Calculated properties

Crystal & Space group & Case & Functional & Remark & Overall reaction energy per removed atom [eV] \\
\hline
bulk YF3 & Pnma & etch reaction YF3(s) + 3 H(Me2amd)(g) → Y(Me2amd)3(g) + 3 HF(g) (Me2amd = N,N'-dimethylacetamidinate) & rev-vdW-DF2//r2SCAN+rVV10 & only r2SCAN+rVV10 has a lab check's verdict & 5.25 \\
amorphous GaF3 & - & reaction Ga* + 3 F* + NH3(g) → Ga vacancy + GaF3(NH3)(g) at a top Ga atom (originally bonded to 5 F), 1.39 nm² cell & HSE06-D3(BJ)//r2SCAN+rVV10 & not checked against measurements; one site of one small amorphous model & 1.12 \\
CrF$_{3}$ bulk phase & R-3c & etch reaction CrF3(s) + 2 Hhfac(g) → CrF(hfac)2(g) + 2 HF(g) & rev-vdW-DF2//r2SCAN+rVV10 & only r2SCAN+rVV10 has a lab check's verdict & 1.52 \\
α-AlF$_{3}$(01-12), five-coordinated site & - & reaction Al* + 3 F* + 3 CH3COOH(g) → Al vacancy + Al(CH3COO)3(g) + 3 HF(g) at a top Al atom (originally bonded to 5 F), 1.92 nm² surface cell & RPBE//r2SCAN+rVV10 & r2SCAN+rVV10 missed its lab check on which materials etch & 3.41 \\
BaF2(111) & - & reaction Ba* + 2 F* + 2 Ga(NMe2)3(g) → Ba vacancy + Ba(NMe2)2(g) + 2 GaF(NMe2)2(g) at a top Ba atom (originally bonded to 7 F), 1.48 nm² cell & rev-vdW-DF2//r2SCAN+rVV10 & r2SCAN+rVV10 missed its lab check on which materials etch & 7.42 \\
bare (-111) surface of monoclinic ZrO$_{2}$ & - & reaction Zr* + 4 CH3SH(g) → Zr vacancy holding 4 H + Zr(SCH3)4(g) at a top Zr atom (originally bonded to 6 O), 1.33 nm² surface cell & r2SCAN+rVV10 & this method missed its lab check on which materials etch & 1.09 \\
MgO bulk phase & Fm-3m & etch reaction MgO(s) + 2 HCl(g) + PEt3(g) → MgCl2(PEt3)(g) + H2O(g) & ωB97M-V//r2SCAN+rVV10 & only r2SCAN+rVV10 has a lab check's verdict & 0.26 \\
LaCl$_{3}$ bulk phase & P63/m & etch reaction LaCl3(s) + Htfac(g) → LaCl2(tfac)(g) + HCl(g) (tfac = trifluoroacetylacetonate) & ωB97M-V//r2SCAN+rVV10 & only r2SCAN+rVV10 has a lab check's verdict & 3.12 \\
ScF$_{3}$(100) surface at a six-coordinate site & - & reaction Sc* + 3 F* + HBr(g) → Sc vacancy + ScF2Br(g) + HF(g) at a top Sc atom (originally bonded to 6 F), 1.62 nm² surface cell & rev-vdW-DF2//r2SCAN+rVV10 & r2SCAN+rVV10 missed its lab check on which materials etch; includes a rearrangement of the surface; the vacancy's form may be peculiar to r2SCAN+rVV10 & 4.48 \\
amorphous ZrF4 & - & reaction Zr* + 4 F* + 3 SiI4(g) → Zr vacancy + ZrFI3(g) + 3 SiFI3(g) at a top Zr atom (originally bonded to 6 F), 1.39 nm² cell & ωB97M-V//r2SCAN+rVV10 & r2SCAN+rVV10 missed its lab check on which materials etch; one site of one small amorphous model & 2.31 \\
F-terminated bixbyite In$_{2}$O$_{3}$(111) (3.4 F nm⁻²) & - & reaction In* + 3 F* + 3 Hdmae(g) → In vacancy + In(dmae)3(g) + 3 HF(g) (dmae = 2-dimethylaminoethoxide) at a top In atom (originally bonded to 3 O and 3 F), 1.78 nm² surface cell & ωB97M-V//r2SCAN+rVV10 & r2SCAN+rVV10 missed its lab check on which materials etch & 5.74 \\
ZnCl$_{2}$ bulk phase & Pna21 & etch reaction ZnCl2(s) + 2 HI(g) → ZnI2(g) + 2 HCl(g) & HSE06-D3(BJ)//r2SCAN+rVV10 & only r2SCAN+rVV10 has a lab check's verdict & 1.02 \\